Ru₃Al₂Si [P4/mmm] was studied in DFT-HSE06, where its lowest q = 0 optical phonon frequency ν_opt (minus sign if imaginary) equals 99.83 cm⁻¹.

MoN2 [P63/mmc] (at 5 GPa) was studied in PET-OMat-S+D3(BJ) (machine-learned potential), where its atomic volume equals 9.3 A^3/atom.

Sn2ZnSSe2 [P3m1] was studied in DFT-PBEsol (remark: without LO-TO splitting), where its top zone-centre optical mode equals 317 cm⁻¹.

Within DFT-PBEsol, Sr₃Ca₃CoCu₂Al₃ [Cm] is found to have an atomic volume of 29.7 A^3/atom.

Nb₄Mo₃Pt [Pmmm] (+3% biaxial strain in the (001) plane) was studied in r2SCAN+SOC, where its electronic DOS in a window of about ±0.2 eV centered on the Fermi energy equals 0.660 states/eV per atom, its strain energy per atom equals 27.52 meV per atom and its mean biaxial stress (tension positive) equals 8.453 GPa.

In2LuAlSe5S [P1] was studied in DD-PBE0, where its calculated electronic band gap equals 1.49 eV.

Within DFT-HSE06, Y₃Hg₂Ga [P4/mmm] is found to have a bulk elastic modulus of 69 GPa.

MgAgAs-type TiPtGe (at 15 GPa) was studied in DFT-HSE06, where its calculated minimum vertical band gap equals 2.788 eV.

Within DFT (LDA), Hf₄Mo [I4/m] (remark: doubtful: it includes the strain energy of another functional's geometry) is found to have a heat of formation of -0.03 eV per atom.

Within DFT-r2SCAN, Zn₃Se₂Te [P3m1] is found to have a mass density of 5.410 g/cm³, a ⟨d_NN⟩ of 2.481 Å, a cell parameter a of 4.117 Å, a lattice parameter c of 10.07 Å and a Zn-site bond length averaged over the 4 nearest neighbours of 2.522 Å.

Within BEEF-vdW, Sr₂CuNi₂ [Immm] is found to have an atomic volume of 21.9 A^3/atom.

Within TM, LaYGa₂In₂ [P3̄m1] is found to have an electronic DOS in a window of about ±0.2 eV centered on the Fermi energy of 0.461 states/eV per atom.

IrPdO₄ [Cmmm] was studied in DFT-PBEsol, where its net spin moment equals 0.11 μB/atom.

Within AM05, PtNiCu6 [P4/mmm] is found to have a calculated electronic band gap of 0.00 eV.

RbInSnBr₆ [P312] was studied in DFT (LDA) (remark: doubtful: it includes the strain energy of another functional's geometry), where its heat of formation equals -1.26 eV per atom.

Within DFT-r2SCAN, InAlN2 [R3m] is found to have a cell parameter a of 3.302 Å, a lattice parameter c of 16.43 Å, a mass density of 5.455 g/cm³, a ⟨d_NN⟩ of 1.949 Å, a shortest bond length from N to its first coordination sphere of 1.854 Å and a longest N–X distance (X = first-shell neighbor) of 2.181 Å.

NiAs-type niobium monosulfide [P6₃/mmc] was studied in HISS, where its electronic DOS in a window of about ±0.2 eV centered on the Fermi energy equals 0.478 states/eV per atom and its Fermi-surface average of v_F equals 7.605 10⁵ m/s.

Within DFT-HSE06, ScHf₃Zr₂ [P6̄2m] is found to have a calculated electronic band gap of 0.00 eV.

Within r2SCAN+rVV10, Pb₂GeSSe₅ [P3m1] (on the lattice of Sn2GeSSe5) is found to have a ⟨d_NN⟩ of 2.696 Å and a Pb-site bond length averaged over the 6 nearest neighbours of 2.772 Å.

HfMoCu [P4/nmm] was studied in DFT-PBEsol (remark: without LO-TO splitting), where its top zone-centre optical mode equals 278 cm⁻¹.

RbKPdC₂ [P3m1] was studied in vdW-DF-C09, where its lowest q = 0 optical phonon frequency ν_opt (minus sign if imaginary) equals 46.83 cm⁻¹.

ordered YAgTe₁.₅Se₀.₅ [Cm] was studied in DFT-HSE06, where its calculated electronic band gap equals 1.34 eV.

ordered ZnSn₀.₅Si₀.₅O₃ [R3] (+1.2% biaxial strain in the (11-20) plane) was studied in CHGNet 0.3.0+D3(BJ) (machine-learned potential), where its strain energy per atom equals 2.325 meV per atom and its mean biaxial stress (tension positive) equals 3.024 GPa.

Within DFT-r2SCAN, TaMo₂AlB₈ [P6/mmm] is found to have a heat of formation of -0.34 eV per atom.